DFT results

Task: estimate the DFT (PBEsol) result for interstitial Al in PdAl [P213] (remark: not checked against measurements; its lowest form is Al on Pd's site plus Pd interstitial).
Answer: E_f,eff (300 °C, stoichiometric composition) 3.84 eV

Q: What does r2SCAN meta-GGA give for the Si vacancy on Ni-terminated δ-Ni2Si(100) (ideal cut, lowest-energy termination) (remark: not checked against measurements; its lowest form is Ni vacancy plus Ni on Si's site; uses lower magnetic states in which it wasn't relaxed)?
A: The E_f^eff at 300 °C (relative to stoichiometric bulk) is 1.45 eV.

Q: What does RPBE give for a vacant Sc site on the Sc/Si-terminated (010) facet of ScSi (structure type CrB) (unreconstructed surface, lowest-energy termination) (remark: not checked against measurements)?
A: The E_f^eff at 300 °C (relative to stoichiometric bulk) is 0.53 eV.

Q: What does r2SCAN meta-GGA give for a Va_Si center in CoSi2 [Fm-3m, cubic] (remark: this method missed its lab check on diffusion in compounds)?
A: The E_f,eff (300 °C, stoichiometric composition) is 2.41 eV.

Q: What does DFT (PBEsol) give for Si_ad on Si-terminated NiSi(011) (MnP type) (unreconstructed surface, lowest-energy termination) (remark: not checked against measurements)?
A: The E_f^eff at 300 °C (relative to stoichiometric bulk) is 0.15 eV.

Task: estimate the DFT (PBEsol) result for the V monovacancy on the mixed Si–V termination of C40-phase VSi2(0001) (ideal, unreconstructed surface) (remark: not checked against measurements; uses lower magnetic states in which it wasn't relaxed; this ideal face wouldn't be stable in equilibrium).
Answer: E_f^eff at 300 °C (relative to stoichiometric bulk) -0.18 eV

Task: estimate the r2SCAN meta-GGA result for a Va_Al center in Zr4Al3 [P6/mmm, hexagonal] (remark: this method missed its lab check on diffusion in compounds).
Answer: E_f,eff (300 °C, stoichiometric composition) 2.11 eV

Q: What does DFT (PBEsol) give for V_Al on the Al–Zr-terminated L1_2 Zr3Al(100) surface (lowest-energy surface reconstruction found within the (1×1) cell) (remark: not checked against measurements)?
A: The E_f^eff at 300 °C (relative to stoichiometric bulk) is 1.03 eV.

Q: What does r2SCAN meta-GGA give for complex of one Al atom on an Nb site and one Nb vacancy in Al3Nb [I4/mmm, tetragonal] (Al3Ti-type structure) (remark: this method missed its lab check on diffusion in compounds)?
A: The E_f,eff (300 °C, stoichiometric composition) is 4.61 eV.

Q: What does RPBE give for V_Al-V_La divacancy in Al2La [Fd-3m, cubic] (remark: the same calculation in r2SCAN missed its lab check on diffusion in compounds)?
A: The E_f,eff (300 °C, stoichiometric composition) is 2.29 eV.

Q: What does RPBE give for the Si adatom on Si-terminated B20 RhSi(111) (ideal cut, lowest-energy termination) (remark: not checked against measurements; this ideal face wouldn't be stable in equilibrium)?
A: The E_f^eff at 300 °C (relative to stoichiometric bulk) is 0.81 eV.

Task: estimate the DFT (PBEsol) result for the Hf adatom on (112)-oriented D022 Al3Hf with an outermost layer of Al (lowest-energy surface reconstruction found within the (1×1) cell) (remark: not checked against measurements; its lowest form is Hf on Al's site plus Al adatom).
Answer: E_f^eff at 300 °C (relative to stoichiometric bulk) 1.69 eV

Q: What does r2SCAN meta-GGA give for a single lutetium atom adsorbed on the Al-terminated (111) facet of Al2Lu in the C15 phase (unreconstructed surface, lowest-energy termination) (remark: not checked against measurements; uses lower magnetic states in which it wasn't relaxed)?
A: The E_f^eff at 300 °C (relative to stoichiometric bulk) is 0.51 eV.

Q: What does DFT (PBEsol) give for complex of one Si atom on an Ru site and one Ru vacancy in RuSi [Pm-3m, cubic] (remark: the same calculation in r2SCAN missed its lab check on diffusion in compounds; may depend on the cell's size)?
A: The E_f,eff (300 °C, stoichiometric composition) is 3.71 eV.

Q: What does RPBE give for adsorbed atomic Si on the Si/Zr-terminated surface of (001)-oriented C49 ZrSi2 (ideal, unreconstructed surface) (remark: not checked against measurements; this ideal face wouldn't be stable in equilibrium)?
A: The E_f^eff at 300 °C (relative to stoichiometric bulk) is -0.71 eV.

Task: estimate the DFT (PBEsol) result for a Va_Ca center in Al2Ca [Fd-3m, cubic] (remark: the same calculation in r2SCAN missed its lab check on diffusion in compounds).
Answer: E_f,eff (300 °C, stoichiometric composition) 1.68 eV